## In2Au7Ge2 in C2/m
r2SCAN results
4s-projected electron count per Ge site in the occupied bands: 1.7
germanium 4s band centre (filled states only, Fermi level at zero): -8.33 eV
4p-projected electron count per Ge site in the occupied bands: 2.6
germanium 4p band centre (filled states only, Fermi level at zero): -3.94 eV